Calculated properties

Mn₁₀B₄GaGe (#97) | DFT-r2SCAN | mean density of states in a window of roughly ±0.4 eV centred on EF: 0.498 states/eV per atom | spin polarization P close to the Fermi level: 15.01 % | maximum spin magnetic moment on a single atom: 2.858 μ_B | alloy formation enthalpy from the I4/mcm parent compounds Mn₅B₂Ga and Mn₅B₂Ge: -0.491 meV/atom
TiAlV2C4 (C2/m), (010) surface, 4.4 Å film | DFT (LDA) (remark: doubtful: it includes the strain energy of another functional's geometry) | surface energy per unit area: 3.7 J m⁻²